Computed values

Crystal; System; Method; Remark; Result
F absorbed interstitially just under the Si-terminated (112) surface of WSi2 (tetragonal); 8 F adatoms per cell (9.7 nm⁻²), the most weakly bound one moved to its preferred site between 2.15 and 4.3 Å deep while the rest remain adsorbed; rev-vdW-DF2; metastable, as a structure with a displaced host atom lies lower; "F height above the topmost atoms of the clean surface -3.31 Å; shortest F–Si distance 1.65 Å; shortest F–W distance 2.05 Å; d(F–F) to the nearest other atom of the adlayer 4.98 Å; partial charge on F from Bader analysis -0.96 e"
TS for inward diffusion of F at Pd(111); F coverage 10.1 nm⁻² (6 per cell), least strongly bound atom between its lowest-energy surface and subsurface (depth ≤ 2.15 Å) sites, others stay on the surface; rev-vdW-DF2; the saddle leads to a state with a displaced host atom; "F height above the topmost atoms of the clean surface -0.48 Å; shortest F–Pd distance 2.17 Å; shortest distance from the F atom to another F atom 2.50 Å; d(F–F) to the nearest other atom of the adlayer 2.50 Å; partial charge on F from Bader analysis -0.63 e"